* TiSnO4 (I-4m2), (100) surface, 7.8 Å film: AM05 surface energy 0.6 J/m²
* L12 Ag3Mg (111) surface, film 4.7 angstroms in thickness: revPBE (remark: doubtful: it includes the strain energy of another functional's geometry) surface energy 0.6 J/m²
* AuCoSi4 (11-20) surface (R-3m, No. 166), film 3.9 angstroms in thickness: PET-OMat-S (machine-learned potential) surface energy 1.0 J/m²
* CoCu3 (001) surface (C2/c, No. 15), film 5.3 angstroms in thickness: MACE-MPA-0 (machine-learned potential) surface energy 1.6 J/m²
* FeNi3 (100) surface (Pmmn, No. 59), film 4.0 angstroms in thickness: DFT (PBEsol) surface energy 2.3 J/m²
* Mo3Ti2 (100) surface (C2/m, No. 12), film 6.3 angstroms in thickness: DFT (LDA) (remark: doubtful: it includes the strain energy of another functional's geometry) surface energy 2.7 J/m²
* AlAsIn2Sb2 (11-20) surface (P3m1, No. 156), film 4.5 angstroms in thickness: DFT (PBE) surface energy 0.3 J/m²
* ordered Ga0.5Al0.5Sb (11-20) surface (R3m, No. 160), film 4.3 angstroms in thickness: DFT (PBE) (remark: doubtful: it includes the strain energy of another functional's geometry) surface energy 0.4 J/m²
* CdO (Fm-3m), (001) surface, 9.4 Å film: DFT (LDA) surface energy 1.0 J/m² [experimental value: CdO (Fm-3m): mean surface energy 0.5 J/m² (rough surface enthalpy from heat of dissolution of powder, heat of solution calorimetry)]
* ZnSnO3 (C2/m), (100) surface, 12.6 Å film: rigid-ion Morse (force field) surface energy 1.0 J/m²
* LiN3Na2O6 (010) surface (Imm2, No. 44), film 5.1 angstroms in thickness: r2SCAN+rVV10 (remark: doubtful: it includes the strain energy of another functional's geometry) surface energy 0.4 J/m²
* cubic NiO (001) surface, film 12.6 angstroms in thickness: DFT (PBE) (remark: not the ground state; doubtful: the run may have ended in a false, metastable or unconverged electronic or spin state) surface energy 0.7 J/m²
* PbSSeSn (11-20) surface (R3m, No. 160), film 6.3 angstroms in thickness: PET-OMAD-S (machine-learned potential) surface energy 0.5 J/m²
* AgAlTe2 (P3m1), (11-20) surface, 8.8 Å film: DFT (PBE) (remark: doubtful: it includes the strain energy of another functional's geometry) surface energy 0.0 J/m²
* BaIn4 (100) surface (I4/mmm, No. 139), film 9.9 angstroms in thickness: PET-MAD-S 1.6 (machine-learned potential) surface energy 0.6 J/m²
* CaZrCo4Si4 (C2/m), (010) surface, 7.6 Å film: DFT (PBE) (remark: doubtful: it includes the strain energy of another functional's geometry) surface energy 2.1 J/m²
* NiSb2 (100) surface (Pnnm, No. 58), film 5.2 angstroms in thickness: PET-OMat-S (machine-learned potential) surface energy 1.0 J/m²
* half-Heusler AsMnNi (110) surface, film 6.0 angstroms in thickness: SevenNet-0 (machine-learned potential) surface energy 1.2 J/m²
* FeMnNi (11-20) surface (P3m1, No. 156), film 3.6 angstroms in thickness: DFT (PBEsol) (remark: doubtful) surface energy 3.3 J/m²
* beta-tin Si (001) surface, film 4.6 angstroms in thickness: DFT (PBEsol) surface energy 1.1 J/m² [experimental value: Si (Fd-3m): surface energy 1.24 J/m² (single crystal, solid-vapour)]
* Al2CoCu (100) surface (Pmn21, No. 31), film 6.2 angstroms in thickness: DFT (PBEsol) surface energy 1.7 J/m²
* ordered Hf0.5Ti0.5N (110) surface (P4/mmm, No. 123), film 4.3 angstroms in thickness: DFT (PBE) (remark: doubtful: it includes the strain energy of another functional's geometry) surface energy 1.4 J/m²
* CGe2Si2Sn (010) surface (Cm, No. 8), film 5.5 angstroms in thickness: DFT (r2SCAN) (remark: doubtful: it includes the strain energy of another functional's geometry) surface energy 1.0 J/m²
* Ge4Se3Sn2Te3 (010) surface (Cm, No. 8), film 18.8 angstroms in thickness: DFT (r2SCAN) (remark: doubtful: it includes the strain energy of another functional's geometry) surface energy 0.2 J/m²